atomic H adsorbed on fluorinated monoclinic ZrO2(-111), with 18.0 F per nm² (at an adsorbate coverage of 0.75 per square nanometre) was studied in r2SCAN+rVV10 (remark: the surface is metastable, as it has a lower form; a bond of the surface opens), where its shortest H(adsorbate)-F(surface) bond length equals 1.01 Å.
atomic H adsorbed on GaN(10-10), with one F on each top Ga and one H on each top N (at an adsorbate coverage of 1.01 per square nanometre) was studied in r2SCAN+rVV10 (remark: a self-trapped state could be lower; the gap nearly closes, so it's sensitive to the cell and method), where its shortest H(adsorbate)-F(surface) bond length equals 1.15 Å.
atomic H adsorbed on fluorinated monoclinic HfO2(-111), with 18.3 F per nm² (at an adsorbate coverage of 0.76 per square nanometre) was studied in r2SCAN+rVV10 (remark: the surface is metastable, as it has a lower form; a bond of the surface opens), where its shortest H(adsorbate)-F(surface) bond length equals 1.02 Å.